4H-SiC(0001), with one H on each top Si atom, after adsorbing 6.1 HCl per nm² (surface unit cell of 0.98 nm²) was studied in r²SCAN+rVV10 (remark: a rebuilt layer, which a real surface needn't reach; from a provisional projection; on the hexagonally stacked one of this polytype's two terraces), where its bond-averaged H-C ICOHP for added H atoms with C coordination number 1 equals -8.52 eV and its mean H-C bond order (ICOBI) for added H bonded to 1 C equals 0.90.